Compound; Space group; Functional; Bulk modulus K [GPa]
Ni3Al2Si3; R3m; r²SCAN; 163
Ba₃Ru₄Sn₁₃; Pm3̄n; r²SCAN; 72
K₃W₂O₇; I4/mmm; r²SCAN; 115
CaPt₃O₆; Cmmm; r²SCAN; 208
BaCdO₂; P3₁21; r²SCAN+U; 75
CaFeMoSb₂(PO₄)₆; R3; r²SCAN+U; 69
ordered GeTe₀.₇₅Se₀.₂₅; R3m; r²SCAN+rVV10; 38
Cu7S4; Pnma; r²SCAN; 90
ErScNi; P-62m; r²SCAN; 77
SrTi₂RuSb; P4/nmm; r²SCAN; 64
Ni₅Ir₂Al₅Si₃; Pmm2; r²SCAN; 192
Pt₃Au; R3̄m; r²SCAN; 238
GeSb₃Te₆; R3̄m; r²SCAN+rVV10; 34
defect chalcopyrite HgAl₂Te₄; -; r²SCAN+rVV10; 34
Sr2OF2; P-3m1; r²SCAN; 79
PdZn₃; I4/mmm; r²SCAN; 132